Zr$_{2}$Sn in P4/nmm, (100) surface, 6.1 Å thick layer; DFT-PBEsol; electronic DOS in a window of about ±0.2 eV centered on the Fermi energy 1.438 states/eV per atom
SrAu4ZnIn in I-4m2, (100) surface, 7.1 Å film; DFT-HSE06; WF 4.18 eV
NbMoS$_{3}$Se in P1, iodine-on-selenium substitution, 1 out of 6; HSE06+D3(BJ); substitution energy -0.25 eV
ZnSiO$_{3}$ in Ibam, beryllium-on-silicon substitution, 1 out of 8; MS-PBEl; total spin moment m$_{s}$ of the cell 2 μB; largest atomic spin magnetic moment 0.432 μB